DFT results

crystal  case  method  remark  d_min(As–Zr), q = -5 [Å]
ferroelectric orthorhombic ZrO₂  interstitial As  r2SCAN meta-GGA  the guest may have taken a host atom's site; this charge state isn't settled  2.49